* Q³ α-cristobalite SiO2(101) surface (4.9 SiOH nm⁻²), band of the bend of OH bonded to Si (the higher in wavenumber of 2 such; 2 modes per cell) at the reacting site after the step O-SiMe3* + Sn(NMe2)4 → O-Sn(NMe2)3* + SiMe3(NMe2) (earlier: SiMe3(NMe2) binds at O-H and loses NMe2 as HNMe2), cell area 1.6 nm²: r2SCAN+rVV10 (remark: such values missed their lab check in r2SCAN+rVV10; the product may have lower forms) mean harmonic wavenumber weighted by IR intensity 1026 cm⁻¹, harmonic vibrational frequency upon H-to-D isotopic substitution 780 cm⁻¹